Computed values

Q: What does hybrid DFT (HSE06) give for a defect pair of a Mg substitutional on B and an O substitutional on N in hexagonal BN (at the measured lattice, charge +1, spin 1/2, about Cs symmetry, nucleus: B with 3 N at 1.44 to 1.45 Å, 3.76 Å from the atom with the most spin, mean of 2 alike)?
A: The nuclear quadrupole coupling constant of ¹¹B is 3.72 MHz, the asymmetry of the EFG tensor is 0.02, the integrated spin magnetization in the atom's Voronoi volume is 0.003 electrons, the s-orbital spin population in the atom's PAW sphere is 0.001 electrons and the site-projected net spin of p character (PAW sphere) is 0.002 electrons.

Q: What does hybrid DFT (HSE06) give for a defect pair of an Al substitutional on Si and a B substitutional on C in 4H-SiC (4H polytype, charge -1, spin 1/2, on the hexagonal site of Si and the quasi-cubic site of C, about Cs symmetry, nucleus: B with 3 Si at 1.91 Å and 1 Al at 2.12 Å, part of the defect and with the most spin)?
A: The nuclear quadrupole coupling constant of ¹¹B is 2.27 MHz, the asymmetry of the EFG tensor is 0.02, the integrated spin magnetization in the atom's Voronoi volume is 0.471 electrons, the s-orbital spin population in the atom's PAW sphere is 0.015 electrons and the site-projected net spin of p character (PAW sphere) is 0.253 electrons.